Computed values

Sr3NiAg (space group C2/m)
functional: DFT-r2SCAN
site moments (Ni): 0.32 μB

La₄Rh₃Au (space group Pmm2)
functional: DFT-r2SCAN
mean Bader charge (La): 1.33 e
mean Bader charge (Rh): -1.34 e
mean Bader charge (Au): -1.31 e

C₁₁H₈Fe₂O₇Te₂ (space group P-1)
functional: r2SCAN+rVV10
energy of formation: -0.38 eV per atom

Ba₂InO₄ (space group I4/mmm)
functional: DFT-r2SCAN
shear modulus: 42.7 GPa
Young's modulus: 111 GPa
Poisson ratio: 0.31
density: 6.35 g/cm³
hydrostatic bulk modulus: 96.2 GPa
universal anisotropy index: 0.37